Simulation summary

| compound | system | functional | remark | removal energy (at the easiest site found, with any ligands taken from the surface) [eV] |
|---|---|---|---|---|
| initially bare 4H-SiC(11-20), after adsorbing 22.4 H per nm² | removal of one surface atom as CH4(g), 1.07 nm² cell | rev-vdW-DF2//r2SCAN+rVV10 | not checked against measurements; a rebuilt layer, which a real surface needn't reach; an upper bound | 2.93 |
| Si(111), with one H on each top Si atom, after adsorbing 1.7 HCl per nm² | removal of one surface atom as SiHCl2(g), 1.15 nm² cell | rev-vdW-DF2//r2SCAN+rVV10 | not checked against measurements; a rebuilt layer, which a real surface needn't reach; an upper bound | 3.02 |